Simulation summary

| crystal | space group | functional | result |
|---|---|---|---|
| Pd5Pt2Al | Pbam | r²SCAN | optical reflectivity R at 450 nm 64 %; optical reflectivity R at 550 nm 68 %; optical reflectivity R at 633 nm 72 %; optical reflectivity R at 650 nm 72 % |
| V₂NiRh₉ | P4/mmm | r²SCAN | ρλ figure of merit along the worst transport axis 13.1 ×10⁻¹⁶ Ω m² |
| KMnFeCl₆ | P312 | r2SCAN+U+rVV10 | modulus of the manganese nuclear quadrupole coupling e²Qq/h 4.60 MHz; highest Mn NQR frequency 1.38 MHz; principal component of the electric field gradient at the iron site -0.30 ×10²¹ V/m²; electric field gradient asymmetry η at the iron nucleus 0.00; principal component of the electric field gradient at the chlorine site 8.78 ×10²¹ V/m²; electric field gradient asymmetry η at the chlorine nucleus 0.88 |
| PdAu₃Zn | P1̄ | r²SCAN | average QTAIM charge of Pd -0.07 e; average QTAIM charge of Au -0.21 e; average QTAIM charge of Zn 0.69 e |
| SrBi₂O₆ | P3̄1m | r²SCAN | energy separation between the two highest valence bands 0.08 eV |
| Mg5ZnGa2 | P63/mmc | r²SCAN | Zn 3d contribution to N(EF) in states per eV per Zn atom 0.012; Ga 4s contribution to N(EF) in states per eV per Ga atom 0.038; Ga 4p contribution to N(EF) in states per eV per Ga atom 0.39 |
| Ba2LaFe3O9 | P-3m1 | r2SCAN+U | energy above the ground-state hull 19 meV/atom; mass per unit volume 6.56 g cm⁻³ |
| Sr₄In₅Ge₂ | P2/m | r²SCAN | volume-specific absorption cross-section σ_abs/V of a small sphere in H₂O (400–700 nm) 16 μm²/μm³; volume-specific absorption cross-section σ_abs/V of a small sphere in H₂O (700–1350 nm) 7.5 μm²/μm³ |
| Cs2HgI | Cmcm | r2SCAN+rVV10 | Hg 5d contribution to N(EF) in states per eV per Hg atom 0.004; I 5p contribution to N(EF) in states per eV per I atom 0.022 |
| Ba3U2PuO9 | Cm | r2SCAN+U | enthalpy of formation -3.43 eV per atom |
| Ta₂MoB₆ | P6/mmm | r²SCAN | shortest B–B bond length 1.76 Å; first-neighbor distance r(Mo–B) 2.43 Å; first-neighbor distance r(Ta–B) 2.43 Å |
| BeHBr | Cmc21 | r2SCAN+rVV10 | valence band DOS mass 4.9 m_0; effective density of states in the valence band at room temperature 2.7e+20 cm⁻³; energy separation between the two highest valence bands 0.00 eV |
| Pb₂CoPuO₆ | C2/m | r2SCAN+U | V/N 14.0 A^3/atom |
| K₃Na₃MgCl₈ | R3̄m | r2SCAN+rVV10 | basal-plane hole effective mass 4.7 m_0; hole eff. mass (c direction) 9.4 m_0 |
| NaUCl6 | C2/m | r2SCAN+rVV10 | principal component of the electric field gradient at the sodium site -0.35 ×10²¹ V/m²; electric field gradient asymmetry η at the sodium nucleus 0.45; modulus of the sodium nuclear quadrupole coupling e²Qq/h 0.872 MHz; highest Na NQR frequency 0.450 MHz |
| Y₂CoRhAl | Imm2 | r²SCAN | average QTAIM charge of Y 1.56 e; average QTAIM charge of Co -1.78 e; average QTAIM charge of Rh -2.28 e; average QTAIM charge of Al 0.94 e |
| YPt₂Zn₉ | I4₁/amd | r²SCAN | volume-specific absorption cross-section σ_abs/V of a small sphere in H₂O (400–700 nm) 15 μm²/μm³; volume-specific absorption cross-section σ_abs/V of a small sphere in H₂O (700–1350 nm) 4.2 μm²/μm³ |
| La₆CuGa₅ | Cmmm | r²SCAN | first-neighbor distance r(La–Ga) 3.21 Å; first-neighbor distance r(La–Cu) 3.22 Å |
| Sc₂InSb | I4̄m2 | r²SCAN | ρλ figure of merit along the worst transport axis 32.8 ×10⁻¹⁶ Ω m² |
| Tb₄GaSbS₉ | Aea2 | r²SCAN | first-neighbor distance r(Ga–S) 2.27 Å; first-neighbor distance r(Sb–S) 2.45 Å; first-neighbor distance r(Tb–S) 2.69 Å |
| Hf₃Ti₃Al₂ | Pmmm | r²SCAN | bulk modulus K 104 GPa |
| Er₂Ni₃B₆ | Cmmm | r²SCAN | optical reflectivity R at 450 nm 48 %; optical reflectivity R at 550 nm 52 %; optical reflectivity R at 633 nm 59 %; optical reflectivity R at 650 nm 59 % |
| Mg₆Rh₅Sn | Immm | r²SCAN | volume-specific absorption cross-section σ_abs/V of a small sphere in H₂O (400–700 nm) 24 μm²/μm³; volume-specific absorption cross-section σ_abs/V of a small sphere in H₂O (700–1350 nm) 4.0 μm²/μm³ |
| Pd₂Cu₂AgAu₂ | C2/m | r²SCAN | intraband plasma frequency 5.87 eV; rms band velocity at the Fermi level 8.25 ×10⁵ m/s; ρ0 × λ 12.6 ×10⁻¹⁶ Ω m²; lowest Drude plasma frequency 5.35 eV; plasma frequency along the direction where it is highest 6.78 eV; resistivity–mean free path product along the best axis 10.1 ×10⁻¹⁶ Ω m² |